Computed values

H-transfer step from adsorbed CH$_3$C(N)NC(CH$_2$)O to the Cu(111) surface, CH$_3$C(N)NC(CH$_2$)O* → CH$_3$C(N)NC(CH)O* + H* / harmonic transition-state theory on RPBE//rev-vdW-DF2 / log10 of the forward rate constant in s⁻¹ (200 °C) 0.2 / log10 of the forward rate constant in s⁻¹ (300 °C) 2.5 / log10 of the forward rate constant in s⁻¹ (400 °C) 4.1 / log10 of the backward rate constant in s⁻¹ (300 °C, per site at unit coverages) 8.5
the reaction CHNH2* → CNH2* + H* on N-terminated ε-TaN(10-11) / harmonic transition-state theory on r²SCAN+rVV10//rev-vdW-DF2 (remark: the same calculation in rev-vdW-DF2 missed its lab check on barriers) / log10 of the forward rate constant in s⁻¹ (200 °C) 3.6 / log10 of the forward rate constant in s⁻¹ (300 °C) 5.3 / log10 of the forward rate constant in s⁻¹ (400 °C) 6.4 / log10 of the backward rate constant in s⁻¹ (300 °C, per site at unit coverages) 1.6